First-principles data

Calculations on BaHf₂O₆Sn (I-42m) with PBE yield an atomic volume of 14.4 A^3/atom.